Computed values

Crystal & Symmetry & System & Theory & Result \\
\hline
Ti$_3$Co$_3$Pt$_2$Al$_2$ & C2/m & - & DFT-PBEsol & computed band gap 0.0 eV \\
CsPSSe$_2$ & Immm & (110) facet, 5.7 Å film & HISS & computed band gap 3.2 eV \\
Ti$_3$RhZn$_2$ & P4mm & - & HSE12s+SOC & computed band gap 0.0 eV \\
V$_4$InGaC$_2$ & P-6m2 & - & DFT-PBEsol & cell volume per atom 12 Å3/atom \\